PW91 run on V2CSi (R-3m), under biaxial strain of +0.75% in the (0001) plane (remark: doubtful: the average over energy may be far from the value at the Fermi level itself, and can even change the other way) finished: average DOS within approximately ±0.2 eV of the Fermi level = 1.010 states/eV per atom
DFT (PBEsol) run on Si5Ge2Sn3 (R3m), at 1.5 GPa finished: lattice parameter along the a axis = 4.049 Å, cell parameter along the c axis = 50.39 Å, mass density = 4.468 g/cm3, average nearest-neighbor distance = 2.444 Å, min. Ge–1NN distance = 2.440 Å, longest center-to-vertex distance in the Ge coordination polyhedron = 2.627 Å
r²SCAN+D3(BJ) run on ordered MoS0.5Se1.5 (Imm2) finished: atomic volume = 19.8 Å3/atom
PET-OMat-S+D3(BJ) (machine-learned potential) run on In3Sb3Se4Te5 (Cm) finished: E_form = -0.27 eV per atom
DFT (PBEsol) run on Ge3C (Cm) finished: E_form = 0.52 eV per atom
DFT (PBE) run on Bi2S3, sheet, isotropic in-plane strain of +2.4% finished: E_strained − E_unstrained = 8.597 meV/atom, average in-plane stress (tensile positive) = 2.062 N/m
PET-OMAD-S (machine-learned potential) run on ordered PtCd0.5Zn0.5 (P4/mmm) (remark: without LO-TO splitting) finished: highest-frequency Γ mode without LO–TO splitting = 210 1/cm
r2SCAN meta-GGA run on γ-AlLiO2, under biaxial strain of -1.6% in the (001) plane finished: directional harmonic mean hole mass ⟨1/m_h*⟩⁻¹ = 2.493 m_0